Simulation summary

We ran r2SCAN+U on CoMnO6Se (C2/c, #15) (300 K) and found that its cubic forces at classical thermal displacements percent of harmonic is 12, its four phonon percent of heat carrying phonons scattering is 3 and its tunnelling percent of conductivity is 2.
We ran DFT-r2SCAN on hexagonal lanthanum orthophosphate (300 K) and found that its median free path (heat carriers) is 29 nm, its median speed (heat carriers) is 2.8 km/s and its median lifetime (heat carriers) is 8.9 ps.